DFT results

Within DFT (LDA), Sc2CF2 (P-3m1) (remark: doubtful: it includes the strain energy of another functional's geometry) is found to have an E_f of -2.66 eV per atom.

Within hybrid DFT (HSE06), ScGaAlP₃ (C222) is found to have an E_f of -0.72 eV per atom.

Within SOGGA, an isolated sheet of Ge₆SnSe₈ (R3̄) (1 layer) (remark: doubtful: it includes the strain energy of another functional's geometry) is found to have an E_f of -0.15 eV per atom.

Within DFT (r2SCAN), In₃AgGa₄S₈ (P4/m) is found to have an E_f of -0.66 eV per atom.

Mg₆CuZn (I4/mmm) was studied in DFT (r2SCAN), where its E_f equals -0.02 eV per atom.

Within DFT (LDA), SrPd₂Al (Pmmn) (remark: doubtful: it includes the strain energy of another functional's geometry) is found to have an E_f of -0.74 eV per atom.

Within DFT (r2SCAN), Fe5CoNi4 (P4/mmm) is found to have an E_f of -0.08 eV per atom.

Al3B4N6As (R3m) was studied in MACE-MPA-0 (machine-learned potential), where its E_f equals -0.72 eV per atom.

La₄Pd₂Ag₅ (P2/m) was studied in vdW-DF-cx (remark: doubtful: it includes the strain energy of another functional's geometry), where its E_f equals -0.37 eV per atom.

Ag₅Cu (Amm2) was studied in DFT-PBEsol, where its E_f equals 0.06 eV per atom.

V₂Ru (Cmcm) was studied in MS-B86bl (remark: doubtful: it includes the strain energy of another functional's geometry), where its E_f equals -0.37 eV per atom.

Within DFT (LDA), LaNiO6I (P312) (remark: doubtful: it includes the strain energy of another functional's geometry) is found to have an E_f of -1.36 eV per atom.